tetragonal Co3Cu(100) in No. 139, film thickness 7.0 Å; DFT (PBE); electronic density of states near the Fermi level (within about 0.2 eV) 1.127 states/eV per atom; spin polarization P close to the Fermi level -77.06 %; largest atomic spin magnetic moment 1.869 μ_B
orthorhombic Ag2Se (silver selenide) in No. 19, (001) slab, film thickness 7.7 Å; DFT (PBEsol); EA 4.67 eV
Li2HfWO6 in R3, Sc substituting for Hf, 1 in 4; DFT (PBE); cell parameter a 5.205 Å; unit-cell parameter c 13.99 Å; average distance from the dopant site to its 6 nearest neighbors 2.116 Å; per-atom volume change ΔV/V0 0.302 %
LiFe6Ge4 in R-3m, (0001) surface, 12.7 Å film; DFT (PBEsol) (remark: not the ground state); surface energy 1.74 J/m²